When Al3AsSb2 in P3m1 is calculated with GGA-PBE (remark: without LO-TO splitting), the ω_max(Γ) is 344 cm⁻¹.